We ran r²SCAN on Ag at the fcc Rh Σ5 (210)[001] symmetric tilt GB (0.81 nm² per solute atom) (remark: not checked against measurements; the host has moments that may be an artifact) and found that its FS segregation energy with the solute in its most stable site on either fracture surface, substitutional site in bulk Rh as zero (negative = bound) is -1.69 eV.